Compound; System; Method; Remark; Adsorption energy for molecular (undissociated) adsorption, negative if favourable [eV]
amorphous SiO₂ with 4.1 OH per 100 Å² of surface; "Mo(CO)6 adsorbed on a full inhibitor layer of 2,2,6,6-tetramethyl-3,5-heptanedione (enol) (bound by Hthd + OH* → C11H19O2* + H2O; 1.4 per nm²), less one molecule per cell,, simulation cell cross-section 1.45 nm²"; rev-vdW-DF2//r2SCAN+rVV10; "not checked against measurements; one patch of a glass that a learned potential made; the slab has a lower form"; -0.70
bare Ru(0001); bis(cyclopentadienyl)dimethylhafnium adsorbed, 1.01 nm² cell; rev-vdW-DF2//r2SCAN+rVV10; this method missed its lab check on desorption; -1.61
bare copper(111); trimethylamine adsorbed, simulation cell cross-section 0.88 nm²; r2SCAN+rVV10; -; -1.04
bare tungsten(110); bis(dimethylamino)dimethylsilane adsorbed, simulation cell cross-section 1.13 nm²; rev-vdW-DF2//r2SCAN+rVV10; this method missed its lab check on desorption; -1.60
amorphous Al₂O₃ with 7.2 OH per 100 Å² of surface; ethanol adsorbed, simulation cell cross-section 1.11 nm²; optB88-vdW//r2SCAN+rVV10; "not checked against measurements; one patch of a glass that a learned potential made; the slab has a lower form"; -1.17
amorphous Si₃N₄, surface groups: 4.3 NH₂/nm² + 4.3 NH/nm²; 1-hexene adsorbed, simulation cell cross-section 1.16 nm²; rev-vdW-DF2//r2SCAN+rVV10; "not checked against measurements; one patch of a glass that a learned potential made; the slab has a lower form"; -0.61
amorphous HfO₂ with 6.7 OH per 100 Å² of surface; methylsilane adsorbed, simulation cell cross-section 1.19 nm²; rev-vdW-DF2//r2SCAN+rVV10; "not checked against measurements; one patch of a glass that a learned potential made"; -0.49
TiN(100) (clean surface); "MoF6 adsorbed on a full inhibitor layer of ethanol (bound by EtOH → C2H5O* + ½ H2; 6.7 per nm²), less one molecule per cell,, simulation cell cross-section 1.78 nm²"; r2SCAN+rVV10; not checked against measurements; -4.56